First-principles data

DD-r2SCAN predicts that Y on La's site in hexagonal La2O3 [P-3m1] (net spin 1 μB at charge +1 and 0 μB at charge 0) (remark: the host also self-traps holes; such values missed their lab check) has an E_opt (vertical), hole photoionization to the valence band from charge +1 of 2.06 eV. rev-vdW-DF2//r2SCAN+rVV10 predicts that the removal of one surface atom as NF3(g) on TiN(100) surface carrying 8.4 adsorbed fluorine atoms per nm², with no adsorbates beforehand (surface area of 0.71 nm² per cell) (remark: not checked against measurements; an upper bound) has a minimum removal energy over the sites sampled, any ligands coming from the surface of 12.54 eV. r2SCAN+rVV10//rev-vdW-DF2 gives H atom transfer from adsorbed CH₂C to the Al-terminated θ-CuAl₂(001) surface, leaving CHC* (remark: not checked against measurements; the surface itself rearranges) an energy of reaction with all species adsorbed separately of 1.06 eV. r2SCAN+rVV10 gives pseudomorphic Cu on V(100) (1 monolayer) (remark: the slab's magnetism may be an artefact) a surface work function of 4.63 eV, a minimum interatomic distance between the first monolayer and substrate V of 2.57 Å, a Bader charge per atom in the first layer of -0.48 e, an abs(m_s) per atom in the topmost layer, Hirshfeld partitioning of 0.00 Bohr magnetons and a d-band centre of the outermost atomic layer, referenced to the Fermi energy of -2.82 eV.